Calculated properties

Calculations on the (100) surface of SrMgAgSn2 [I-4m2] (13.8 Å film) with BEEF-vdW yield an electronic DOS in a window of about ±0.2 eV centered on the Fermi energy of 0.274 states/eV per atom.
With r2SCAN, we obtain for BaSrLaFeO6 [F-43m] (remark: not the ground state) a V/N of 14.5 Å3/atom.
With HSE06+D3(BJ), we obtain for BiTe2 [C2/m, no. 12] a calculated max. energy gap near EF of 0.789 eV and a calculated electronic gap between occupied and empty levels of 0.789 eV.
With PBEsol, we obtain for substitutional Rh on the Si site in cubic CaSiO3 perovskite [Pm-3m, no. 221] (substituted fraction x = 1/8) a net μ_spin per cell of 1 μB and a maximum site-projected spin moment of 0.432 μB.
With MS2, we obtain for substitutional As on the Te site (next to 4 Cd) in BeCd4Te5 [I-4, no. 82] (substituted fraction x = 1/20) (remark: doubtful: it includes the strain energy of another functional's geometry) a ΔE_sub of 1.52 eV.
Calculations on Mg3Sc3Pd2Au(10-10) [P-62m, no. 189] (18.7-Å-thick slab) with LDA yield a work function φ of 3.62 eV.
With r2SCAN+rVV10, we obtain for a neutral In vacancy in In2Ga2PAs3 [Fmm2] (32-atom cell, from the pure elements) (remark: doubtful: it includes the strain energy of another functional's geometry) an energy of formation of 3.84 eV.
Calculations on Sr3CaZn2 [P4mm, no. 99] with PBEsol yield a lowest zone-centre optic mode frequency (negative when imaginary) of 38.82 1/cm.